When YTiNbO₆ (space group P2₁/c) is calculated with r2SCAN, the G is 79 GPa and the elastic modulus (E) is 205 GPa.

When La₂Si₂P₅H (space group P2₁) (temperature: 300) is calculated with r2SCAN, the largest principal value of the r2SCAN BTE lattice thermal conductivity tensor at 300 K is 8.34 W/(m·K), the r2SCAN-BTE orientationally averaged lattice thermal conductivity at 300 K in the isotopically pure limit is 5.71 W/(m·K), the r2SCAN BTE 4ph share of heat-carrying phonon scattering at T = 300 K is 3.7 %, the cutoff MFP giving half of the total lattice thermal conductivity at 300 K by the BTE with the r2SCAN meta-GGA is 51.9 nm, the r2SCAN phonon thermal conductivity in the a direction at 300 K from Boltzmann transport theory is 5.76 W/(m·K) and the BTE-calculated b-direction phonon thermal conductivity κ_ph at 300 K in r2SCAN is 8.34 W/(m·K).

We ran r2SCAN+rVV10 on the (0 0 1) surface plane of BiTh₂Te₃ (space group P4̄m2) and found that its work function is 3.72 eV.

When Zr₅Al₃N (space group P6₃/mcm) is calculated with r2SCAN, the ρ_calc is 5.53 g/cm^3, the energy relative to competing phases is 52 meV atom⁻¹, the cohesive energy E_c is 5.69 eV per atom and the electronic DOS g(E_F) is 0.62 per eV per atom.

We ran AMSET (on r2SCAN's bands) on GeS (space group R-3m) (wavelength: 670, thickness: 2500, diameter: 30, bias: 5, gap: HSE06, bands: semilocal, shift: 0.5) (remark: with an input set by hand) and found that its electron mobility (μ_e) in the PD is 133.0 cm²/Vs and its hole mobility in the photodiode is 67.3 cm²/Vs.

When YZnAl (space group P63/mmc) is calculated with r2SCAN, with independent particles, the k_film(365 nm) is 2.39 and the film n at 365 nm is 2.80.

When the (1 1 0) surface plane of Lu₂BC₂ (space group I4/mmm) is calculated with PBEsol, the work function is 3.02 eV.

When the (0 0 1) surface plane of RbPrZnS₃ (space group Pnma) is calculated with r2SCAN+rVV10 (remark: 4f levels left out), the E_vac − E_VBM is 3.85 eV.

When LaGaSnO₅ (space group Pbam) is calculated with r2SCAN, the computed energy gap is 3.39 eV.

When KGaSb₄ (space group Pnma) (temperature: 600, bands: hse06, carriers: holes, doping: 19) is calculated with AMSET without the carriers' screening of phonons (r2SCAN's bands fitted to HSE06's, with spin-orbit coupling), the AMSET-predicted Seebeck coefficient α at n_h = 10¹⁹ cm⁻³ and T = 600 K is 312 μV K⁻¹, the p-type PF_max (AMSET, 600 K) is 7.8 μW/(cm K²), the AMSET best-axis power factor S²σ at optimal hole doping at 600 K is 24.6 μW/(cm K²), the best-to-worst-axis S²σ ratio at 600 K from AMSET, at the hole concentration that maximises the best-axis S²σ is 177.6 and the p-type zT_max at 600 K for an assumed κ_lat is 0.38.

We ran r2SCAN+D4 on HgNO2 (space group P21/c) and found that its magnetization M is 0.00 μ_B/atom.

We ran r2SCAN, from the optical spectrum on In8SnO8 (space group Fm-3m) and found that its free-carrier plasma energy is 2.68 eV.

When BSb₃N (space group P3̄) is calculated with r2SCAN, for the best-conducting or the mean polarisation, the E_pl of the lowest plasmon mode (best-conducting or average polarization) is 12.00 eV.

We ran r2SCAN on HfFe₄P₁₂ (space group Im3̄) and found that its V/N is 13.5 Å³/atom.

We ran r2SCAN on the (112̄2) surface plane of LaPtTaO₆ (space group P312) and found that its E_surf is 1.17 J m-2.

We ran r2SCAN on the (1 0 0) surface plane of Fe₇Ni₈Ga (space group I4/mmm) and found that its E_surf is 2.40 J m-2.